Simulation summary

Crystal & Symmetry & Theory & Energy offset between the first and second valence bands [eV] \\
\hline
C2H7O8PSr & P21/c & r²SCAN+rVV10 & 0.00 \\